| Compound | Symmetry | Case | Functional | Remark | Relative energy E$_{rel}$ (reference: R3m structure) [meV atom⁻¹] |
|---|---|---|---|---|---|
| ordered Cd$_{0.5}$Zn$_{0.5}$Se | P3m1 | - | optB88-vdW | - | 4.81 |
| CaBi$_{2}$O$_{4}$ | Imma | - | CHGNet 0.3.0 (machine-learned potential) | - | -11.00 |
| 2H-CdI$_{2}$ | - | - | PBE+D3 | - | -1.86 |
| SiC | P$\bar{6}$m2 | - | PET-OMat-S (machine-learned potential) | - | 1317 |
| MgCdTe2 | P-4m2 | - | PET-OMat-S (machine-learned potential) | - | -0.74 |
| GeTe | Pnma | - | LDA | doubtful: it includes the strain energy of another functional's geometry | 15.09 |
| ordered Si$_{0.5}$Sn$_{0.5}$ | P6$_{3}$/mmc | - | MACE-MPA-0 (machine-learned potential) | - | 248.3 |
| hexagonal NiSe | P6$_{3}$/mmc | - | r2SCAN | doubtful: it includes the strain energy of another functional's geometry | 71.19 |
| BaTiO3 | Amm2 | - | LDA | - | 0.16 |
| cubic GeSe | - | - | r2SCAN | - | 32.49 |
| 4H-ZnS | - | - | MACE-MPA-0 (machine-learned potential) | - | 0.05 |
| ordered CdSe$_{0.5}$Te$_{0.5}$ | P$\bar{4}$m2 | - | WC | - | -3.18 |
| BiSb | Fm-3m | - | rSCAN | - | 71.56 |
| SrTiO$_{3}$ | P4mm | - | PBE | doubtful: it includes the strain energy of another functional's geometry | 0.25 |
| inverse spinel MgGa$_{2}$O$_{4}$ | Imma | - | r2SCAN | doubtful: it includes the strain energy of another functional's geometry | -26.83 |
| BN | P-6m2 | - | MACE-MPA-0 (machine-learned potential) | doubtful: it includes the strain energy of another functional's geometry | -1.01 |
| zinc-blende SnC | F-43m | - | r2SCAN | - | 0.65 |
| KNbO$_{3}$ | C2/m | - | PBEsol | - | 89.87 |
| wurtzite Si$_{0.5}$Ge$_{0.5}$ | - | - | GFN1-xTB (tight binding) | - | 25.45 |
| chalcopyrite AgInTe$_{2}$ | - | - | PBEsol | - | -52.43 |
| GeSb$_{2}$S$_{4}$ | I$\bar{4}$m2 | - | MS2 | doubtful: it includes the strain energy of another functional's geometry | 28.85 |
| InSe | F$\bar{4}$3m | - | LDA | doubtful: it includes the strain energy of another functional's geometry | 280.7 |
| ordered Mg$_{0.5}$Zn$_{0.5}$O | R$\bar{3}$m | - | vdW-DF-cx | - | -93.26 |
| LiSbS$_{2}$ | I4$_{1}$/amd | - | PBEsol | - | -158.7 |
| 3R-CuAlO$_{2}$ | - | - | PBE+U+D3(BJ) | doubtful: it includes the strain energy of another functional's geometry | -423.1 |
| wurtzite GeC | P6$_{3}$mc | started as wurtzite | AM05 | doubtful: it includes the strain energy of another functional's geometry | 2.83 |